transition-state theory on r2SCAN+rVV10 gives the reaction O-H* + Ru(EtCp)(dmpd) → O-Ru(EtCp)* + Hdmpd (Ru(EtCp)(dmpd) = (2,4-dimethylpentadienyl)(ethylcyclopentadienyl)ruthenium) on methylated amorphous SiO2 (a model of SiOCH), with 2.8 Si-CH3 and 1.4 OH per nm² (1.45 nm² cell, gas at 10 Pa) (remark: this method missed its lab check on sticking probabilities; one patch of a glass that a learned potential made; the product can fall back, so it assumes a further step that takes 1 s; the saddle may be that of another motion; the slab may have a lower form) a log10(net TOF / s⁻¹) at 150 °C, without competing reactions of -8.5, a log10(net TOF / s⁻¹) at 250 °C, without competing reactions of -6.9, a log10(net TOF / s⁻¹) at 350 °C, without competing reactions of -5.4 and a log10(net TOF / s⁻¹) at 450 °C, without competing reactions of -4.7.